Simulation summary

## amorphous In-Ga mixed oxide with a molar In-to-Ga ratio of 1:1, O atom (bonded to 1 In and 2 Ga at 1.89 to 2.17 Å), defect-free quenched configuration #6
LAK on r2SCAN geometries results
remark: such values missed their lab check; a learned potential made the glass
C_Q(¹⁷O): 3.88 MHz